Task: estimate the rigid-ion Morse (force field) result for the (100) tetragonal TiZrSr₂O₆ surface [#87] (11.4 Å thick).
Answer: surface energy σ 1.73 J/m2

Task: estimate the MACE-MPA-0 (machine-learned potential) result for the (110) tetragonal TaAlO₄ surface [#109] (6.9 Å thick).
Answer: surface energy σ 1.09 J/m2

Q: What does PBE give for the (010) monoclinic CsGeBr₂Cl surface [#8] (4.0 Å thick)?
A: The surface energy σ is 0.08 J/m2.

Task: estimate the PET-OMat-S+D3(BJ) (machine-learned potential) result for the (112̄0) rhombohedral ScLiS₂ surface [#166] (5.5 Å thick).
Answer: surface energy σ 1.31 J/m2

Q: What does SevenNet-0 (machine-learned potential) give for the (100) tetragonal HfO₂ surface (3.6 Å thick)?
A: The surface energy σ is 0.89 J/m2.

Q: What does PBE give for the (112̄0) rhombohedral PbMgSSe surface [#160] (4.0 Å thick)?
A: The surface energy σ is 0.19 J/m2.

Q: What does PBEsol give for the (010) monoclinic GeSn₂N₄ surface [#11] (5.0 Å thick)?
A: The surface energy σ is 1.77 J/m2.

Q: What does PBE give for the (110) surface of AlSb [F-43m] (6.5 Å film) (remark: doubtful: it includes the strain energy of another functional's geometry)?
A: The surface energy σ is 0.61 J/m2.

Task: estimate the r2SCAN result for the (010) monoclinic Al₂Ga₂P₃As surface [#8] (5.9 Å thick).
Answer: surface energy σ 0.98 J/m2

Task: estimate the SCAN result for the (001) surface of rock-salt TiN [Fm-3m] (12.7 Å film) (remark: doubtful: it includes the strain energy of another functional's geometry).
Answer: surface energy σ 1.47 J/m2

Q: What does PBEsol give for the (100) monoclinic Ti₃CN₂ surface [#12] (13.5 Å thick)?
A: The surface energy σ is 3.55 J/m2.

Task: estimate the LDA result for the (110) B2 FeTi surface (12.4 Å thick) (remark: doubtful: it includes the strain energy of another functional's geometry).
Answer: surface energy σ 2.99 J/m2

Q: What does PBEsol give for the (11-20) surface of TaSiC2 [P3m1] (8.0 Å film)?
A: The surface energy σ is 2.22 J/m2.

Task: estimate the EAM (force field) result for the (100) orthorhombic Mo₂Ta surface [#69] (6.3 Å thick).
Answer: surface energy σ 2.47 J/m2

Task: estimate the LDA result for the (100) surface of GaAlN2 [Pmn21] (7.9 Å film) (remark: doubtful: it includes the strain energy of another functional's geometry).
Answer: surface energy σ 2.22 J/m2

Q: What does PBEsol give for the (11-20) surface of CdSnSb2 [P3m1] (9.2 Å film)?
A: The surface energy σ is 0.35 J/m2.

Task: estimate the PBE result for the (010) monoclinic ordered PdGe₀.₅Si₀.₅ surface [#11] (3.5 Å thick) (remark: doubtful: it includes the strain energy of another functional's geometry).
Answer: surface energy σ 1.13 J/m2

Q: What does PET-OMat-S (machine-learned potential) give for the (001) monoclinic Co₃Se₄ surface (10.7 Å thick)?
A: The surface energy σ is 1.03 J/m2.

Q: What does revPBE give for the (112̄0) trigonal NiPdCo surface [#156] (6.5 Å thick) (remark: doubtful: it includes the strain energy of another functional's geometry)?
A: The surface energy σ is 1.84 J/m2.

Task: estimate the PBE result for the (100) orthorhombic WTaO₄ surface [#65] (14.0 Å thick) (remark: doubtful: it includes the strain energy of another functional's geometry).
Answer: surface energy σ 1.30 J/m2

Task: estimate the PBE result for the (10-10) surface of ZrAlN2 [P-3m1] (10.4 Å film).
Answer: surface energy σ 1.59 J/m2

Task: estimate the PBEsol result for the (100) monoclinic Fe₆Mn surface [#12] (10.1 Å thick) (remark: doubtful: it includes the strain energy of another functional's geometry).
Answer: surface energy σ 3.21 J/m2

Task: estimate the PBE result for the (010) 1T'-TaTe₂ surface [#12] (3.6 Å thick) (remark: doubtful: it includes the strain energy of another functional's geometry).
Answer: surface energy σ 0.38 J/m2

Q: What does MACE-MPA-0 (machine-learned potential) give for the (001) B20 RuSi surface (7.0 Å thick)?
A: The surface energy σ is 2.06 J/m2.

Task: estimate the PET-OMAD-S (machine-learned potential) result for the (100) monoclinic Mo₅W₂ surface [#12] (14.0 Å thick).
Answer: surface energy σ 3.54 J/m2

Task: estimate the r2SCAN+D3(BJ) result for the (010) monoclinic Cd₄MgSTe₄ surface [#8] (9.1 Å thick) (remark: doubtful: it includes the strain energy of another functional's geometry).
Answer: surface energy σ 0.40 J/m2

Task: estimate the PBE+D3(BJ) result for the (110) α-InCuSe₂ surface (12.2 Å thick) (remark: doubtful: it includes the strain energy of another functional's geometry).
Answer: surface energy σ 0.57 J/m2

Task: estimate the PBEsol result for the (010) monoclinic AlBP₂ surface [#8] (6.6 Å thick).
Answer: surface energy σ 1.03 J/m2

Task: estimate the PET-OMAD-S (machine-learned potential) result for the (101̄0) hexagonal TiSiC₂ surface [#186] (14.0 Å thick).
Answer: surface energy σ 1.98 J/m2

Task: estimate the PW91 result for the (112̄0) trigonal HgMg₃STe₃ surface [#156] (8.9 Å thick) (remark: doubtful: it includes the strain energy of another functional's geometry).
Answer: surface energy σ 0.25 J/m2

Q: What does PBEsol give for the (112̄0) rhombohedral InAuSe₂ surface [#160] (8.6 Å thick)?
A: The surface energy σ is 0.15 J/m2.

Q: What does PBEsol give for the (112̄0) trigonal TaYBe₂Si₂ surface [#164] (3.7 Å thick)?
A: The surface energy σ is 2.15 J/m2.